DFT results

the reaction CCCC* → CCC* + C* on Ru(10-15) by optB88-vdW//rev-vdW-DF2 (remark: not checked against measurements) → ΔE_rxn (species adsorbed separately) -0.11 eV
reaction of adsorbed H2O with adsorbed O to give 2 adsorbed OH on Mo(111) by RPBE//rev-vdW-DF2 (remark: not checked against measurements) → ΔE_rxn (species adsorbed separately) -0.54 eV